Computed values

[RPBE ΔSCF on r²SCAN+rVV10 geometries] bare Mo(110) slab, N atom (in C6H14N; bonded to 2 C, and to 2 Mo of the surface) of the adsorbed product of the step SiH3(NiPr2) → SiH3* + NiPr2*, coverage 0.89 per nm² (remark: not checked against measurements; the product may have lower forms): core-level N 1s binding-energy shift (relative to N bonded to 2 C and Si in gaseous SiH3(NiPr2), after adding the adsorbate-free surface's work function) = -0.96 eV
[r²SCAN ΔSCF on r²SCAN+rVV10 geometries] amorphous SiO₂ surface with OH at an areal density of 4.1 nm⁻², N atom (in a molecule with no bond to the surface; bonded to H, C and Si) of intact adsorbed SiH2(NHtBu)2, coverage 0.69 per nm² (remark: not checked against measurements; one small patch, and a learned potential made the glass; the surface is metastable, as it has a lower form): core-level N 1s binding-energy shift (relative to N bonded to H, C and Si in gaseous SiH2(NHtBu)2) = -0.14 eV, initial-state part of the N 1s shift (relative to N bonded to H, C and Si in gaseous SiH2(NHtBu)2) = 0.56 eV, final-state (screening) part of the N 1s shift (relative to N bonded to H, C and Si in gaseous SiH2(NHtBu)2) = -0.70 eV
[HSE06 ΔSCF] Si₃N₄/Si(001) interface, N atom (bonded to 1 H at 1.02 Å and 2 Si at 1.75 to 1.76 Å; 0.5 Å into the Si from the interface) in a stack (remark: atoms' shifts narrowly missed their lab check; one small model of the interface; includes this model's interface dipole): core-level N 1s binding-energy shift (relative to the mean line inside the amorphous Si3N4) = 0.04 eV
[HSE06 ΔSCF on r²SCAN+rVV10 geometries] bare α-Al2O3(0001), N atom (bonded to 2 C and Si, and to Al of the surface; one of 2 alike) of intact adsorbed SiH2(NEt2)2, coverage 0.73 per nm² (remark: not checked against measurements; partly dissociated, with a bond stretched by over 18%): core-level N 1s binding-energy shift (relative to N bonded to 2 C and Si in gaseous SiH2(NEt2)2) = -0.10 eV
[HSE06 ΔSCF] Si3N4 on the polar faces of Al0.25Ga0.75N, N atom (bonded to 1 Si at 1.94 Å and 3 Ga at 1.97 to 2.13 Å; 1.9 Å from the defect's centre; 0.6 Å into the Al0.25Ga0.75N from the interface at the N face (000-1) of Al0.25Ga0.75N) at a Si dangling bond (backed by three N) (charge +1; 0.6 Å into the amorphous Si3N4 from the interface at the N face (000-1) of Al0.25Ga0.75N) in a stack (remark: atoms' shifts narrowly missed their lab check; one small model of the interface): core-level N 1s binding-energy shift (relative to the mean line inside the Al0.25Ga0.75N without the defect) = 1.05 eV
[r²SCAN ΔSCF on r²SCAN+rVV10 geometries] bare RuAl(110), N atom (bonded to N, and to Ru of the surface) of intact adsorbed N2O, coverage 1.00 per nm² (remark: not checked against measurements; at best metastable, as a reacted form is lower): core-level N 1s binding-energy shift (relative to N bonded to N in gaseous N2O, after adding the adsorbate-free surface's work function) = -6.13 eV, initial-state part of the N 1s shift (relative to N bonded to N in gaseous N2O, after adding the adsorbate-free surface's work function) = -0.61 eV, final-state (screening) part of the N 1s shift (relative to N bonded to N in gaseous N2O, after adding the adsorbate-free surface's work function) = -5.52 eV
[r²SCAN ΔSCF on r²SCAN+rVV10 geometries] HfO₂(1̄11) (monoclinic, clean surface), N atom (bonded to 2 H and C, and to Hf of the surface; donating an H bond to O) of intact adsorbed aniline, coverage 0.76 per nm² (remark: not checked against measurements): core-level N 1s binding-energy shift (relative to N bonded to 2 H and C in gaseous aniline) = 0.14 eV, initial-state part of the N 1s shift (relative to N bonded to 2 H and C in gaseous aniline) = 1.52 eV, final-state (screening) part of the N 1s shift (relative to N bonded to 2 H and C in gaseous aniline) = -1.38 eV
[HSE06 ΔSCF on r²SCAN geometries] InGaZnO4 (space group P2/m), N on O's site next to Sn on In's site, Ga and Zn ordered in rows, charge 0, on the O site with 1 Ga at 1.94 Å and 3 In at 2.21 to 2.23 Å and the In site with 6 O at 2.17 to 2.23 Å, atom: N with 1 Ga at 1.92 Å, 1 Sn at 2.09 Å and 2 In at 2.17 to 2.18 Å, part of the defect (remark: such values missed their lab check): core-level N 1s binding-energy shift (relative to N on O's site at charge -1) = 0.59 eV
[HSE06 ΔSCF on r²SCAN geometries] alpha-GaN, titanium atom occupying a gallium lattice site, charge +1, atom: N with 1 Ti at 1.93 Å and 3 Ga at 1.99 Å, 1.9 Å from the defect (remark: such values missed their lab check): core-level N 1s binding-energy shift (relative to the perfect crystal) = 0.54 eV
[r²SCAN ΔSCF on r²SCAN+rVV10 geometries] OH-terminated 4H-SiC(0001) (one OH per surface Si atom), N atom (in C8H25HfN4; bonded to 2 C and Hf) of reacted Hf(NMe2)4 (turned into C8H25HfN4 (with H from the slab, on O)), coverage 1.02 per nm² (remark: not checked against measurements; an idealized termination; other products may be lower): core-level N 1s binding-energy shift (relative to N bonded to 2 C and Hf in gaseous Hf(NMe2)4) = -0.67 eV, initial-state part of the N 1s shift (relative to N bonded to 2 C and Hf in gaseous Hf(NMe2)4) = 0.29 eV, final-state (screening) part of the N 1s shift (relative to N bonded to 2 C and Hf in gaseous Hf(NMe2)4) = -0.96 eV
[RPBE ΔSCF on r²SCAN+rVV10 geometries] bare TiN(100), N atom (bonded to 2 C and Hf, and to Ti of the surface; N-C 1.46 Å, N-Hf 2.10 Å, N-surface Ti 2.39 Å) of intact adsorbed Hf(NMe2)4, coverage 0.86 per nm² (remark: not checked against measurements; the hole is probably overscreened in this small cell): core-level N 1s binding-energy shift (relative to N bonded to 2 C and Hf in gaseous Hf(NMe2)4, after adding the adsorbate-free surface's work function) = -0.81 eV
[HSE06 ΔSCF on r²SCAN geometries] cubic diamond (C), nitrogen substitutional neighboring an arsenic substitutional, charge 0, atom: N with 2 C at 1.38 Å and 1 As at 1.70 Å, part of the defect (remark: such values missed their lab check): core-level N 1s binding-energy shift (relative to N on C's site at charge +1) = -5.54 eV